First-principles data

compound	symmetry	theory	remark	ΔH_f [eV atom⁻¹]
monoclinic RuIrCu3Al5	Cm, no. 8	r2SCAN+SOC	doubtful: it includes the strain energy of another functional's geometry	-0.5